First-principles data

We ran DFT-HSE06 on HgMn$_{4}$STe$_{4}$ [R3m] (remark: not the ground state) and found that its formation enthalpy is -0.67 eV per atom.

When Mo2RuNi [Pmm2] is calculated with DFT-HSE06, the formation enthalpy is 0.12 eV per atom.

We ran MACE-MPA-0 (machine-learned potential) on CdIn$_{2}$La$_{3}$Mg$_{3}$Sc$_{3}$ [Imm2] and found that its formation enthalpy is -0.26 eV per atom.

When Al4N3P [Pmm2] is calculated with PET-MAD-S 1.6 (machine-learned potential), the formation enthalpy is -1.20 eV per atom.